Computed values

| formula | system | functional | remark | result |
|---|---|---|---|---|
| an N vacancy with added F near the interface of Si3N4 on the polar faces of GaN | 1.4 Å into the GaN from interface 1, the Ga face, (0001), of GaN against Si3N4 | r2SCAN | one site in one model; not checked against measurements | E_b(F) at constant q = +2 (vs. free F atom, E_b > 0 means bound) 6.41 eV; E_b(F) at constant q = +1 (vs. free F atom, E_b > 0 means bound) 3.94 eV; E_b(F) at constant q = 0 (vs. free F atom, E_b > 0 means bound) 4.56 eV; F binding energy E_b (free-atom reference, E_F at the GaN VBM, positive = bound) 6.27 eV; binding energy relative to an isolated F atom with the Fermi level at midgap of GaN (positive = bound) 5.09 eV; binding energy with respect to free atomic fluorine for a Fermi level at the GaN conduction-band edge (positive means favourable) 4.56 eV |
| C_O with added F near the a-HfO2/a-InGaZnO4 interface | 3.1 Å into the amorphous InGaZnO4 from interface 1 | r2SCAN | one site in one model; includes a wider rearrangement of the stack; an unsure charge correction; not checked against measurements | binding energy with respect to atomic F (positive = exothermic binding) at E_F = E_V of amorphous InGaZnO4 2.62 eV; energy required to remove the F atom to a free atom, with the Fermi level at midgap of amorphous InGaZnO4 3.37 eV; dissociation energy for release of a free F atom, E_F = E_CBM of a-InGaZnO4 4.13 eV |
| C on O's site with added F near the interface of amorphous Al2O3 on amorphous InGaZnO4 | 1.2 Å into the amorphous InGaZnO4 from interface 1 | HSE06 | one site in one model; includes a wider rearrangement of the stack; the defect moves or rebonds away from this site; its depth differs with its charge; not checked against measurements | E_b(F) at constant q = +1 (vs. free F atom, E_b > 0 means bound) 4.02 eV |
| V_O + F near the GeO2/Ge(001) interface | 0.4 Å into the amorphous GeO2 from interface 1 | r2SCAN | one site in one model; not checked against measurements | E_b(F) at constant q = +1 (vs. free F atom, E_b > 0 means bound) 5.17 eV; E_b(F) at constant q = 0 (vs. free F atom, E_b > 0 means bound) 4.31 eV; E_b(F) at constant q = -1 (vs. free F atom, E_b > 0 means bound) 4.66 eV; E_b vs. free F atom (E_F = E_V of Ge, positive if bound) 4.55 eV; binding energy E_b with respect to a free F atom (E_F at Ge mid-gap, E_b > 0 if bound) 4.41 eV; E_bind (isolated F atom reference, E_F = E_CBM(Ge), > 0 if bound) 4.31 eV |